When the gas-phase dissociation BH(NMe2)2 → BH(NMe2) + NMe2 is calculated with ωB97M-V//ωB97X-D3(BJ) (remark: not checked against measurements), the bond cleavage energy at 0 K is 4.86 eV.
When one Ar atom in TiO₂ in non-crystalline form (at one cell's lowest site, centred 2.11 Å from the nearest atom of the undisturbed glass, closest contact Ar to O 2.61 Å, at rest) is calculated with r2SCAN+rVV10 (remark: a learned potential made the glass), the highest harmonic frequency from the guest-only partial Hessian is 210 cm-1, the 2nd highest harmonic frequency of the guest (host atoms fixed) is 200 cm-1 and the harmonic vibrational frequency of the guest's 3rd highest mode with the glass atoms frozen is 130 cm-1.
We ran PBE0-D3(BJ)//ωB97X-D3(BJ) on the gas-phase dissociative ionization e⁻ + ZnCl(OMe) → ZnCl⁺ + OCH3 + 2 e⁻ (remark: not checked against measurements) and found that its minimum energy thermochemically required for the reaction at 0 K is 12.22 eV.
When the band of the wag of SiH2 bonded to two O (mixed with the Si-O stretch of OH bonded to Si; one mode per cell) at the reacting site after the step O-SiH3* + H2O → O-SiH2(OH)* + H2 (earlier: SiH3(NiPr2) binds at O-H and loses NiPr2 as HNiPr2) on α-cristobalite SiO₂(101) surface with 4.9 single silanol groups per nm² (1.6 nm² cell) is calculated with PBEsol (remark: not checked against measurements; the product may have lower forms), the integrated IR absorption intensity per cell, polarised along the surface normal is 15 km/mol.
When gaseous BMe2(OiPr) (name: isopropoxydimethylborane) is calculated with binary-encounter-Bethe (BEB) theory on Hartree-Fock orbitals with an ωB97M-V threshold (remark: not checked against measurements), the total ionization cross section at an incident electron energy of 100 eV is 16.4 Å², the total ionization cross section at an incident electron energy of 200 eV is 13.2 Å², the total ionization cross section at an incident electron energy of 500 eV is 7.79 Å² and the total ionization cross section at an incident electron energy of 1000 eV is 4.73 Å².
When a Cl atom (in Cl3MoO; bonded to Mo; accepting an H bond from O; one of 3 alike) of the adsorbed product of the step O-H* + MoOCl4 → O-MoOCl3* + HCl on hydroxylated α-Al₂O₃(0001) (15.3 bridging OH/nm²) (coverage 0.73 per nm²) is calculated with HSE06 ΔSCF on r2SCAN+rVV10 geometries (remark: not checked against measurements; the product may have lower forms), the ΔBE(Cl 2p3/2) vs. Cl bonded to Mo in MoOCl₄(g) is -3.74 eV.
We ran rev-vdW-DF2 on an ordered monolayer of the thiol C11H22S (R-SH → RS* + ½ H2, R = undec-10-enyl) on bare Mo(110) surface (remark: not checked against measurements; a small difference, which magnifies errors) and found that its grafting energy per additional molecule between grafting densities of 3.58 and 4.09 nm⁻² (negative = favourable) is -3.1 eV and its grafting energy per additional molecule between grafting densities of 4.09 and 4.77 nm⁻² (negative = favourable) is -3.2 eV.
We ran CCSD(T)//PBE0-D3(BJ) on the gas-phase reaction SiH3(OSiH3) → SiH2 + SiH3(OH) (remark: not checked against measurements) and found that its ΔH_298K for the reaction is 327.5 kJ mol⁻¹.
We ran scalar-relativistic r2SCAN on an isolated system of one neutral fluorine atom and one neutral arsenic atom (lowest electronic state found, classical scattering by the repulsive part of the potential, by centre-of-mass energy) (remark: not checked against measurements) and found that its diffusion cross section at 100 eV is 2.55 Å², its diffusion cross section at 300 eV is 1.55 Å², its diffusion cross section at 1000 eV is 0.733 Å² and its diffusion cross section at 3000 eV is 0.331 Å².
When a single Co adatom on one layer of pseudomorphic Ti on Ta(110) is calculated with RPBE (remark: not checked against measurements; functionals disagree on its spin; the added element's arrangement is assumed), the adatom migration barrier for hopping in the most favourable direction is 0.331 eV and the exchange diffusion barrier with a surface atom is 1.086 eV.
When the gas-phase reaction [LaBr3]2 → 2 LaBr3 is calculated with ωB97M-V//PBE0-D3(BJ) (remark: not checked against measurements), the Δ_dissH(298 K) is 199.2 kJ mol⁻¹, the ΔG (298 K, 1 bar) is 147 kJ mol⁻¹, the ΔG (500 K, 1 bar) is 108 kJ mol⁻¹ and the ΔG (700 K, 1 bar) is 69 kJ mol⁻¹.
When the Nb_Hf–Nᵢ complex in baddeleyite-type HfO₂ (charge +4, C1 symmetry, local vibrational mode: the highest of 2) is calculated with r2SCAN (remark: its lab check passed, but had no case like this), the isotopic shift in harmonic frequency on replacing the defect's ¹⁴N with ¹⁵N is -24.2 cm-1.
We ran HSE06 + Boltzmann transport with a constant mean free path on 6H-AlCaSi (r2SCAN structure) (remark: the same calculation in r2SCAN missed its lab check; the mean Hall coefficient's sign depends on the scattering that is assumed; so anisotropic that a polycrystal's value can lie far from the mean) and found that its low-field ordinary Hall constant at 295 K for a field applied along the a direction (positive if hole-like) is -0.067 ×10⁻¹⁰ m³/C, its ordinary part of the weak-field Hall coefficient at 295 K for H//c (RH < 0 if electron-like) is -1.94 ×10⁻¹⁰ m³/C and its ordinary ⟨RH⟩ (295 K, B → 0, orientation average) is -0.692 ×10⁻¹⁰ m³/C.
When an O atom (bonded to 3 In; to 3 In and 1 Zn without the defect; 2.68 Å from the defect) at an O vacancy holding two H (charge 0; as two H on metals; the missing O was bonded to 3 In and 1 Zn; nearest metals In at 2.1 Å, In at 2.1 Å, In at 2.1 Å, In at 3.3 Å and In at 3.8 Å) in amorphous oxide with a metal composition of In:Ga:Zn = 4:1:1 is calculated with r2SCAN (remark: such values missed their lab check; a learned potential made the glass; includes a lasting rearrangement of the glass), the C_Q(¹⁷O) is 5.65 MHz and the quadrupole asymmetry parameter η is 0.12.
We ran PBEsol + Boltzmann transport with a constant mean free path on Hg (#166) (r2SCAN structure) (remark: not checked against measurements; the lattice has imaginary phonons at 295 K in one or more functionals) and found that its transverse ordinary magnetoresistance Δρ/ρ0 (three-axis mean, B × mean free path = 100 T·nm) is 0.40 %, its transverse ordinary magnetoresistance Δρ/ρ0 (three-axis mean, B × mean free path = 1000 T·nm) is 20 %, its longitudinal orbital MR ratio [ρ(B) − ρ(0)]/ρ(0) at Bℓ = 100 T nm, three-axis mean is 0.30 % and its longitudinal orbital MR ratio [ρ(B) − ρ(0)]/ρ(0) at Bℓ = 1000 T nm, three-axis mean is 16 %.
When the gas-phase dissociative electron attachment e⁻ + MgHEt → MgEt + H⁻ is calculated with PBE0-D3(BJ)//ωB97X-D3(BJ) (remark: not checked against measurements), the minimum energy thermochemically required for the reaction at 0 K is 2.13 eV.
When TaI₂(ads) → TaI(ads) + I(ads) on Al-terminated Al₃Ta(110) is calculated with rev-vdW-DF2 (remark: this method missed its lab check), the activation energy from the adsorbed reactant is 0.68 eV.
When an O vacancy near an interface of the HfO₂/SiO₂/Si(001) stack (0.2 Å into the Si from interface 4, the lower (001) face of Si against SiO2, at a site bonded to 2 Si) is calculated with r2SCAN (remark: one site in one model; shallow levels aren't counted), the equilibrium charge state for any Fermi level position in the Si gap is 0.00 e.
When an Sr atom inserted into amorphous InGaZnO₄ (charge +2, Fermi level at mid-gap, mean over cells' lowest sites) is calculated with r2SCAN (remark: not checked against measurements; a learned potential made the glass), the E_sol vs. bulk Sr is -5.79 eV and the solution energy referenced to the isolated Sr atom is -7.62 eV.
When a B_N center in AlN (charge -2, no free-carrier scattering, 1e20 defects/cm³) is calculated with HSE06 (partly with r2SCAN force constants) + T-matrix and Boltzmann transport (remark: the same calculation in r2SCAN missed its lab check on dopants that give free carriers; the defect's scattering is probably a little low; the change in the bonds probably reaches beyond the atoms calculated), the mean defect scattering rate of 2 THz phonons is 0.52 ns⁻¹, the mean defect scattering rate of 3 THz phonons is 3.9 ns⁻¹, the mean defect scattering rate of 4 THz phonons is 110 ns⁻¹, the mean defect scattering rate of 6 THz phonons is 55 ns⁻¹, the mean defect scattering rate of 8 THz phonons is 87 ns⁻¹ and the mean defect scattering rate of 12 THz phonons is 87 ns⁻¹.
When an O atom (bonded to 3 Ga; 2.43 Å from the defect) at an O vacancy (charge +2; the missing O was bonded to 4 Ga; nearest metals Ga at 1.9 Å, Ga at 2.1 Å, Ga at 2.4 Å, Ga at 2.6 Å and Ga at 3.1 Å) in am-Ga₂O₃ is calculated with LAK on r2SCAN geometries (remark: such values missed their lab check; a learned potential made the glass), the C_Q(¹⁷O) is 5.99 MHz.
When the gas-phase dissociation AlCl(NH3) → AlCl + NH3 is calculated with PBE0-D3(BJ)//ωB97X-D3(BJ) (remark: not checked against measurements), the bond cleavage energy at 0 K is 0.51 eV.
We ran harmonic transition-state theory on optB88-vdW//rev-vdW-DF2 on the reaction CHCHCHC* → CHCHC* + CH* on Rh(111) (remark: the same calculation in rev-vdW-DF2 missed its lab check on barriers) and found that its 200 °C forward rate constant, log10(k/s⁻¹) is 3.4, its 300 °C forward rate constant, log10(k/s⁻¹) is 5.1, its 400 °C forward rate constant, log10(k/s⁻¹) is 6.3 and its log10 of the site-normalized backward rate constant in s⁻¹ at unit coverages, 300 °C is 4.5.
When hydrolytic Si–O scission aided by H₂SO₄(aq) in the Si(OSiH₃)₂(CH₃)-OSiH₃ cluster representing a low-k SiCOH dielectric (3 further explicit waters, etchant at 1 mol/L, its parts already together, associative path) is calculated with ωB97M-V/SMD//B3LYP-D4 (remark: this method missed its lab check; in ωB97M-V/SMD it lies below a neighboring minimum, so is no barrier from that side), the ΔG‡(TS1) relative to separated reactants (Si–O formation + 2 H transfers, 25 °C) is 81.7 kJ mol⁻¹.